With LDA, we obtain for a (0001)-oriented slab of IrZn₂Ge (thickness ≈ 8 Å, indices referred to the ordered cell) a density of states within about 0.2 eV of the Fermi level of 0.229 states/eV per atom.
With r2SCAN, we obtain for rhombohedral Sc₂BiTe (11-20) (R-3m) (4.2 Å thin film) a work function of 3.6 eV.
With MS0, we obtain for Cl replacing S (ClS) (next to 2 Cd and 2 Mg) in tetragonal ordered Mg₀.₂₅Cd₀.₇₅S (P-4m2) (1 out of 16) (remark: doubtful: it includes the strain energy of another functional's geometry) a substitution energy of 1.0 eV.
Calculations on tetragonal TiTaNb (I4mm) with PET-OMAD-S (machine-learned potential) yield a volume of 17 Å³ per atom.
Calculations on orthorhombic ZrMoSi (100) (Pnma) (3.5 Å thin film) with HSE06 (remark: doubtful: it includes the strain energy of another functional's geometry) yield a surface energy of 2.8 J/m².
Calculations on a neutral Cd vacancy (VCd) (site 4 of 4) in orthorhombic ordered Cd₀.₈₇₅Zn₀.₁₂₅S (Imm2) (32-site supercell, all Δμ = 0 relative to the elemental phases) with PBEsol yield a formation energy of 2.7 eV.
Calculations on orthorhombic TaIrSi (001) (Pnma) (7.3 Å thin film) with LDA yield a work function of 4.9 eV.
Calculations on the (11-20) surface of KCuTe (P-6m2) (6.6 Å film) with PBEsol yield an electron affinity of 2.4 eV.
Calculations on C replacing O (CO) (next to 2 Mg and 2 Ti) in karrooite (MgTi₂O₅) (1 out of 30) with HSE06 yield a lattice constant a of 3.725 Å, a lattice constant b of 9.707 Å, a lattice constant c of 10.11 Å, a mean distance from the doped site to its 4 nearest neighbours of 2.166 Å and a change in volume per atom of 1.340 %.
Calculations on orthorhombic TaV₃Pt₈Ni₄ (I222) with PBEsol yield a formation energy of -0.5 eV per atom.
Calculations on orthorhombic ordered Mg₂AgIn₀.₅Ga₀.₅S₄ (Amm2) with r2SCAN (remark: doubtful) yield a hole mass (harmonic mean over directions) of 1.244 m_e.
Calculations on monoclinic Ca₃Pd₂As₄ (110) (C2/m) (8.1 Å thin film) with MACE-MPA-0 (machine-learned potential) yield a surface energy of 0.7 J/m².
Calculations on a neutral Li interstitial in AuGa5Te8 (P-42m) (28-atom cell, from the pure elements) with PBEsol yield a formation energy of -0.8 eV.
Calculations on monoclinic CaIrO₄ (C2/c) with MACE-MPA-0 (machine-learned potential) yield a highest zone-centre vibration of the computed cell of 684.8 cm⁻¹.
Calculations on tetragonal ScAgTl₂F₆ (I4/m) with r2SCAN yield a calculated widest gap near the Fermi level of 3.012 eV and a calculated gap between filled and empty levels of 3.012 eV.
Calculations on orthorhombic InAu₂Bi (Pmma) with r2SCAN yield a volume of 24 Å³ per atom.
With r2SCAN, we obtain for Sr substituting for La in LaSbO4 (C2/c) (1 in 8) a net spin moment of the cell of 1 μB and a largest spin moment on one atom of 0.152 μB.
With GFN1-xTB (tight binding), we obtain for orthorhombic W₂MoVS₈ (Imm2) (remark: doubtful: it relaxed to a cell whose proportions differ from the given one's by over 8%) a density of states within about 0.4 eV of the Fermi level of 0.481 states/eV per atom.
Calculations on Li4Y3LuPt4Ge4 (P-43m) with MGGAC yield a mean electron effective mass of 0.41 electron masses.
With PBEsol, we obtain for rhombohedral Sc₈SiAs₃Te₄ (R-3m) a density of states within about 0.4 eV of the Fermi level of 0.393 states/eV per atom.
Calculations on rhombohedral Sr₃Au₂Al₇ (R-3m) with PBEsol yield a lowest optical phonon at the zone centre (negative if imaginary) of 64.17 cm⁻¹.
With r2SCAN, we obtain for tetragonal Y₄RuNi₃ (P4/mmm) a density of states within about 0.4 eV of the Fermi level of 0.553 states/eV per atom.
With LDA, we obtain for triclinic ordered PbSnS₁.₅Te₀.₅ (100) (P-1) (20.7 Å thin film) (remark: doubtful: it includes the strain energy of another functional's geometry) a surface energy of 0.5 J/m².
Calculations on Zn replacing Ga (ZnGa) in tetragonal Ga₂S₃ (I4₁md) (1 out of 16) with r2SCAN+D3(BJ)-ATM yield a substitution energy of 1.4 eV.